Calculations on the aqueous cleavage of the Si-Si bond of SiF₂-Si on an edge of a ten-atom silicon cage capped with H, as on a (100) face (a cluster model of silicon), by HF with H₃O⁺ (associative alternative to the most favorable pathway found, 1 M etchant as a preformed complex, 3 added explicit waters) with PBE0-D3(BJ)/SMD//B3LYP-D4 (remark: this method missed its lab check) yield an activation free energy at 25 °C (largest rise from the reactants or any earlier minimum) of 105.2 kJ/mol.
Calculations on an N atom (in a molecule with no bond to the surface; bonded to 2 C; accepting an H bond from O) of intact adsorbed imidazole on Si(100)-(2×1), with one OH and one H on each dimer, and every OH on the same side of the row (coverage 0.85 per nm²) with r2SCAN ΔSCF on r2SCAN+rVV10 geometries (remark: the surface is metastable, as it has a lower form) yield a N 1s binding energy (referenced to the vacuum level of the adsorbate-free surface, calibrated to one measured line) of 404.20 eV.
Calculations on a free-standing 2.92 nm thick (110) film of PtAl2 [Fm-3m] (14 atomic layers, 300 K, current along [1-10]) with r²SCAN (remark: not checked against measurements) yield a ballistic Landauer conductance per width of 26.3 G₀/nm, a ballistic conductance normalised to cross-sectional area of 0.698 ×10¹⁵ S/m², a ballistic conductance per unit area relative to bulk of 0.784 and a conductivity ratio σ/σ_bulk assuming equal, constant relaxation times of 0.639.
Calculations on Zr on Hf's site in HfO2 [Pca21] (net spin 0 μB at charge 0 and 1 μB at charge -1) with DD-r2SCAN (remark: such values missed their lab check) yield a reorganization energy in charge state 0, from the optimized geometry of charge state -1 of 1.02 eV, a Huang–Rhys factor for lattice relaxation after the charge-state change -1 → 0, evaluated in charge state 0 of 21, an effective vibrational energy ħΩ of the charge 0 state along the 0/-1 configuration coordinate of 41 meV, an effective vibrational energy ħΩ of the charge -1 state along the 0/-1 configuration coordinate of 38 meV and an emission bandwidth at 0 K for hole capture by a center of charge -1 of 0.56 eV.
Calculations on the dissociation of [Ag(C₂H₈N₂)(H₂O)₂]⁺ into [Ag(C₂H₈N₂)(OH)], H₂O and H⁺ in water (ligand, in any protonation state: ethylenediamine) with PBE0-D3(BJ)/SMD//B3LYP-D4 with no outer waters and a literature proton hydration energy (remark: the same calculation in ωB97M-V/SMD missed its lab check; the method's mean absolute error on like measurements is 4.1 log units) yield a pKa value at 25 °C of 13.1.
With G0W0@ωB97X-D3(BJ)//ωB97X-D3(BJ), we obtain for gaseous HCOOH (name: formic acid) (remark: not checked against measurements) an ionization energy of occupied level 7, counted from the highest, degenerate levels grouped of 22.5 eV, an ionization energy of occupied level 8, counted from the highest, degenerate levels grouped of 32.3 eV and an ionization energy of occupied level 9, counted from the highest, degenerate levels grouped of 34.8 eV.
Calculations on thermally activated ALD of Ir on the (211) face of iridium by dosing (buta-1,3-diene)(cyclopentadienyl)iridium and then O₂ (doses: 10 Pa for 2 s then 100 Pa for 10 s, with 5 s purges) with a mean-field microkinetic model on r2SCAN+rVV10//rev-vdW-DF2 (worse than guessing on published processes) (remark: this model missed its lab check; every site acts as a step edge in the model; the precursor already loosens a ligand as it lands; the model has no sink for the precursor's carbon, so any that stays limits growth; no sign that the precursor is stable; crowding rests on a rough rule) yield an upper edge of the ALD window within the scanned range of 50 to 400 °C of 400 °C.
With ωB97M-V//ωB97X-D3(BJ), we obtain for the gas-phase ligand-exchange reaction MoO₂Cl₂ + BBr₃ → MoO₂BrCl + BBr₂Cl a ratio of the Eckart tunneling-corrected to the uncorrected rate constant for the highest TS at 100 °C of 1, a ratio of the Eckart tunneling-corrected to the uncorrected rate constant for the highest TS at 200 °C of 1, a ratio of the Eckart tunneling-corrected to the uncorrected rate constant for the highest TS at 300 °C of 1 and a ratio of the Eckart tunneling-corrected to the uncorrected rate constant for the highest TS at 400 °C of 1.
With r2SCAN with semicore states, we obtain for an O atom (bonded to 2 In and 1 Ga at 1.89 to 2.19 Å) in non-crystalline In–Ga–Zn oxide with [In]:[Ga]:[Zn] = 2:3:1 (defect-free, melt-quenched sample 6) (remark: such values missed their lab check; a learned potential made the glass) a ¹⁷O NMR quadrupolar coupling parameter C_Q of -3.56 MHz.
With RPBE-D3//r2SCAN+rVV10, we obtain for Ti(NMe2)4 adsorbed on fluorinated bixbyite In2O3(111), with 3.4 bridging F per nm² (coverage 0.56 per nm², intact) (remark: not checked against measurements; a bond of the surface opens) an E_ads (negative for stable adsorption) of -1.98 eV.
Calculations on Sn-doped polar orthorhombic ZrO₂ (Pca2₁) with Sn on 6.25% of cation sites ((111)-oriented film, ε = +2% (biaxial), one Zr₃₀Sn₂O₆₄ special quasirandom structure, monodomain, x1 along the long cell axis, x3 along P referenced to fluorite) with PBEsol (remark: not checked against measurements) yield an e33 of -1.97 C/m², an e31 of -3.12 C/m², an e32 of -2.32 C/m², an e15 of -0.47 C/m² and an e24 of 0.70 C/m².
Calculations on the reaction Mo((CH3)3CN)2(NH2)* → Mo((CH3)3CN)(NH2)* + (CH3)3CN* on Mo/N-terminated β-Mo2N(001) with harmonic transition-state theory on optB88-vdW//rev-vdW-DF2 (remark: the same calculation in rev-vdW-DF2 missed its lab check on barriers; the program warned about an electronic state; only an estimate, as no saddle converged) yield a log₁₀ of the forward rate constant k_f (s⁻¹) at 200 °C of 4.3, a log₁₀ of the forward rate constant k_f (s⁻¹) at 300 °C of 5.9, a log₁₀ of the forward rate constant k_f (s⁻¹) at 400 °C of 7.0 and a log10 of the reverse rate coefficient in s⁻¹ per surface site at 300 °C, for unit coverages of the reacting species of 4.2.
Calculations on a Sb atom (in C6H18Cl2GeSbSi2; bonded to Ge and 2 Si) of the adsorbed product of the step O-GeCl3* + Sb(SiMe3)3 → O-GeCl2(Sb(SiMe3)2)* + SiMe3Cl (earlier: GeCl4 binds at O-H and loses Cl as HCl) on hydroxylated α-cristobalite SiO₂(101) (single silanols, 4.9 OH/nm²) (surface concentration Γ = 0.61 nm⁻²) with r2SCAN ΔSCF on r2SCAN+rVV10 geometries (remark: its lab check passed, but had no case like this; its calibration, in a metal, may not carry over; the product may have lower forms; less sure, as electrons probably drifted into a level that the hole pulls down) yield a Sb 3d5/2 binding energy (referenced to the vacuum level of the adsorbate-free surface, calibrated to one measured line) of 533.90 eV.
Calculations on a boron dopant on a gallium site paired with a copper dopant on a gallium site (BGa–CuGa) in zinc-blende GaAs [F-43m, cubic] (charge -1, Cs symmetry, local vibrational mode: the highest of 3) with r²SCAN (remark: a nearby empty level may soften the modes too much) yield an isotopic shift Δν in the harmonic approximation (¹⁰B relative to ¹¹B at the B atom of the defect) of 23.5 cm-1.
Calculations on interfacial In at coincident Mo(110)/TiN(001) (one impurity atom per 0.84 nm², near-coincidence match of 12:10 surface cells, in-plane rotation 26.2°, misfit accommodated by straining TiN -1.9% and -4.1%) with RPBE (remark: not checked against measurements; an idealized interface, with no sites tried inside the TiN) yield an energy change on moving the solute from a substitutional site in bulk Mo to the most stable segregation site of -0.57 eV.
Calculations on a boron dopant on a selenium site (BSe) in cristobalite-like GeSe₂ [I-42d, tetragonal] with r2SCAN+rVV10 yield a QTAIM charge of the B atom with the defect in the -2 charge state of 0.34 e.